{"compound": "CaInLiSc", "space_group": "F-43m", "method": "SOGGA", "bulk modulus B_0 [GPa]": 43}
{"compound": "Sr3CaBi6", "space_group": "C2", "method": "r²SCAN", "bulk modulus B_0 [GPa]": 38}
{"compound": "CuNiRu2", "space_group": "P4mm", "method": "PBEsol", "bulk modulus B_0 [GPa]": 249}
{"compound": "ordered Ta0.5Nb0.5Ru3", "space_group": "P4/mmm", "method": "PBEsol", "bulk modulus B_0 [GPa]": 300}
{"compound": "Bi2F8Hg", "space_group": "C2/m", "method": "SevenNet-l3i5 (machine-learned potential)", "bulk modulus B_0 [GPa]": 18}
{"compound": "Pt2Ti3W", "space_group": "P4/mmm", "method": "MACE-MPA-0 (machine-learned potential)", "bulk modulus B_0 [GPa]": 191}
{"compound": "AuNaSe2Sn", "space_group": "P2/c", "method": "PBEsol", "bulk modulus B_0 [GPa]": 27}
{"compound": "CuGaHg2Te4", "space_group": "I-42m", "method": "PET-OMat-S (machine-learned potential)", "bulk modulus B_0 [GPa]": 39}